Simulation summary

We ran LDA on the monoclinic SrH$_2$PbO$_2$Br$_2$ (010) surface in Cm (10.1 Å film) and found that its electron affinity is 2.7 eV.
When the tetragonal BaGaAlTe$_4$ (100) surface in P4/nbm (4.2 Å film) is calculated with LDA, the electron affinity is 3.5 eV.